Computed values

According to HSE06 (partly with r2SCAN force constants) + T-matrix and Boltzmann transport, Na on C's site in 4H-SiC (space group P63mc) (4H polytype, hexagonal (h) C site, charge +3, Na relaxed off the site, like an interstitial beside a vacancy, no free-carrier scattering, averaged over directions) (remark: the same calculation in r2SCAN missed its lab check on dopants that give free carriers; the defect's scattering is probably a little low; from a small supercell, whose images affect the defect strongly) has a kL (300 K, defect conc. 1e17 cm⁻³) of 468 W/(m·K), a κL at 300 K with 1 × 10¹⁸ defects/cm³ of 440 W/(m·K), a phonon contribution to the thermal conductivity at 300 K with 1 × 10¹⁹ defects per cm³ of 317 W/(m·K) and a lattice thermal conductivity at 300 K for a defect concentration of 1 × 10²⁰ cm⁻³ of 132 W/(m·K).
At the ωB97M(2)//PBE0-D3(BJ) level, the gas-phase reaction ZnH(OEt) → ZnH + OEt (remark: not checked against measurements) shows an enthalpy of bond dissociation at 298 K of 371.9 kJ/mol.